| formula | space group | functional | remark | ΔE_f [eV/atom] |
|---|---|---|---|---|
| SnSSe | C2 | r²SCAN | - | -0.45 |
| SnHgCe | P6_3mc | PBEsol | - | -0.46 |
| GeMn4O7 | P6_3 | PBE+U | - | -2.04 |
| Nb3Hf4 | Imm2 | r²SCAN+rVV10 | doubtful: it includes the strain energy of another functional's geometry | 0.21 |
| Hf2SrBaO6 | I-42m | PBEsol | doubtful | -3.40 |
| Zr3Si3N8 | Pm | MACE-MPA-0+D3(BJ) (machine-learned potential) | - | -1.16 |
| ReMoS3Se | P3m1 | LDA | doubtful: it includes the strain energy of another functional's geometry | -0.68 |
| Ni4GeSi3 | Pm | PBE | - | -0.45 |